compound & space group & case & method & remark & result & measured \\
\hline
PtPdGeSi & Pmc21 & (010) surface, 6.1 Å film & MACE-MPA-0 (machine-learned potential) & - & surface energy per unit area 1.41 J/m^2 & - \\
TiVO$_{4}$ & Cmmm, no. 65 & chromium substitutional on vanadium (Cr$_{\mathrm{V}}$), 1 in every 4 substituted & GGA-PBEsol & - & cell length a 6.428 Å; b-axis length 6.478 Å; unit-cell parameter c 2.887 Å; average distance from the dopant site to its 6 nearest neighbors 1.943 Å; change in cell volume per atom -0.222 % & - \\
trigonal Pb3SSeTe & P3m1, #156 & Ga_Pb (next to 3 S and 3 Te), 1/12 substitution & r²SCAN & - & cell length a 4.392 Å; unit-cell parameter c 10.69 Å; average distance from the dopant site to its 6 nearest neighbors 2.906 Å; change in cell volume per atom -1.333 % & - \\
CuAu-ordered GaAlAs2 & P-4m2 & Ge substituting for As, 1 in 16 & GGA-PBEsol & doubtful: it includes the strain energy of another functional's geometry & energy of substitution 1.42 eV & - \\
HfZr$_{3}$O$_{8}$ & Immm, no. 71 & neutral oxygen-site vacancy (VO) (site 3 of 3), pure-element reservoirs, 24-atom supercell & GGA-PBE & - & formation energy E$_{f}$ 6.80 eV & - \\
zinc blende silicon carbide & - & - & r²SCAN & - & longitudinal sound speed in the polycrystalline material 12.45 km s⁻¹; polycrystalline shear wave velocity 7.964 km s⁻¹; Debye temperature derived from elastic moduli 1196 K & longitudinal speed of sound 11.2 km/s (cubic), Debye temperature 1200 K (3C); SiC (phase not stated): transverse speed of sound 7.27 km/s (approximate) \\
WTi$_{4}$C$_{5}$ & R$\bar{3}$m, no. 166 & niobium substitutional on titanium (NbTi) (site 2 of 2), 8.33% Nb-doped & GGA-PBEsol & - & density of states within about 0.4 eV of the Fermi energy 0.277 states/eV per atom & - \\
CoNiB$_{2}$ & Amm2, no. 38 & (110) face, slab thickness = 4.1 Å & GGA-PBE & - & electron affinity (EA) 5.27 eV & - \\
WMoSi4 & Pmmn & - & GGA-PBE & - & E$_{f}$ -0.42 eV per atom & - \\
Ga$_{2}$SeS & - & 2D form & HSE06@PBE & doubtful & electron affinity (EA) 3.46 eV & - \\
W2Mo2S7Te & Cm & neutral Mo interstitial, 24-atom cell & GFN1-xTB (tight binding) & doubtful: the cells may differ in a second way, such as a distortion that only some of them made, so their differences needn't come from the stated change & computed energy gap between occupied and unoccupied states 0.000 eV & - \\
Zr$_{2}$N & P4$_{2}$/mnm, no. 136 & niobium substitutional on zirconium (NbZr), 12.5% Nb-doped & GGA-PBEsol & - & cell length a 5.334 Å; unit-cell parameter c 3.250 Å; average distance from the dopant site to its 3 nearest neighbors 2.178 Å; change in cell volume per atom -2.167 % & - \\